DFT results

formula	symmetry	case	method	WF [eV]
Zr2TiAg	P4/mmm	(101) surface, ending in Zr over Ag	r2SCAN	3.6
AgO14P4Ru2	P-1, #2	(001) face, outermost layer half a layer of AgRu, subsurface O	r2SCAN	5.5
Bi4Ca2HfSc	P2/m, #10	(001) face, outermost layer half a layer of Ca, subsurface 2 Bi	r2SCAN+rVV10	2.5
BaRh2	Fd-3m	(100) surface, ending in half a plane of Rh over Ba	r2SCAN	2.7
Bi2NbTi5	P-4m2, #115	(001) face, outermost layer half a layer of Ti, subsurface Bi	r2SCAN	3.5
Ge2Rh2U	I4/mmm, #139	(001) face, outermost layer half a layer of U, subsurface Ge	r2SCAN	2.9
Ti5Te4	I4/m	(310) surface, ending in Te over Ti, Te and Ti	r2SCAN	4.0
Ho2Ni2In	Cmmm	(010) surface, ending in Ho over Ni	r2SCAN	2.9